Calculated properties

| crystal | space group | case | functional | remark | specific surface energy [J/m2] |
|---|---|---|---|---|---|
| rhombohedral LiGe3SbTe5(0001) surface | R3m | - | DFT-r2SCAN | - | 0.3 |
| triclinic TbCuW2O8(0 1 -1) surface | P-1 | - | DFT-r2SCAN | - | 0.6 |
| Ca3In2O6 | Pbam | (010) surface | DFT-r2SCAN | - | 1.1 |
| NiGe(BO3)2 | R-3 | (01-12) surface | r2SCAN+U+rVV10 | - | 1.4 |
| triclinic Ca16RuSi7O32(1 1 1) surface | P1 | - | DFT-r2SCAN | may be polar | 1.0 |
| Zn2Ge3O8 | P4332 | (100) surface | DFT-r2SCAN | may be polar | 1.8 |
| hexagonal Zr5Al3C(21-30) surface | P63/mcm | - | DFT-r2SCAN | - | 1.9 |
| U2Ru5In | Pbam | (201) surface | DFT-r2SCAN | - | 1.6 |